Task: estimate the PBEsol result for Sc6Lu2InS3 (space group C2/m, no. 12).
Answer: min. optical phonon freq. at Γ (imag. as negative) 55.46 cm-1

Task: estimate the HSE06 result for indium bismuthide (space group P4/nmm, no. 129) (+2.25% [100]/[001] shear strain).
Answer: min. optical phonon freq. at Γ (imag. as negative) 41.56 cm-1